Computed values

Calculations on the (11-20) surface of Al2AsBi [P3m1] (6.4 Å film) with B3LYP yield an IP of 5.2 eV.